Simulation summary

Experimentally, CaSiO3 (wollastonite, P-1) has a size of the birefringence of 0.014 (single crystal, at 589 nm). Experimentally, CaSiO3 (wollastonite, triclinic, P-1) has a refractive index of 1.63 (at 589 nm, mean index). We ran HSE06 hybrid DFT on CaSiO₃ (Imma) and found that its electronic part of the relative permittivity (εel) is 3.45, its RI is 1.86, its birefringence magnitude is 0.005, its reflectance in the transparent region below the gap is 0.090 and its electronic polarizability volume is 4.89 Å³ per formula unit.

We ran r2SCAN meta-GGA on Ga₂(SeO₄)₃ (R3̄) and found that its electronic part of the relative permittivity (εel) is 3.00, its lattice contribution to the permittivity ε_latt is 4.42, its RI is 1.73, its birefringence magnitude is 0.010, its reflectance in the transparent region below the gap is 0.072 and its electronic polarizability volume is 22.1 Å³ per formula unit.